First-principles data

Crystal; Space group; Functional; Result
ZrNiSi; Pnma; r2SCAN; mean atomic volume 14.8 Å³ per atom
CsCoCrF6; C2/m; r2SCAN+U; "density ρ 4.25 g/cm³; energy relative to competing phases -24 meV atom⁻¹"
Y(OH)₃ (yttrium(III) hydroxide); P2₁; r2SCAN+rVV10; calculated lowest direct bandgap 5.79 eV
SrV2(P2O7)2; P-1; r2SCAN+U; formation energy -2.71 eV/atom
KInMo₂O₈; R3̄; r2SCAN; total magnetic moment per atom 0.00 Bohr magnetons per atom
ReSbO₆; Ima2; r2SCAN; total magnetic moment per atom 0.00 Bohr magnetons per atom
LiNiPdF6; P42nm; r2SCAN; "density ρ 4.71 g/cm³; energy relative to competing phases 15 meV atom⁻¹; cohesive energy 3.85 eV/atom"
KB₂PO₆; Cc; r2SCAN; mean atomic volume 10.6 Å³ per atom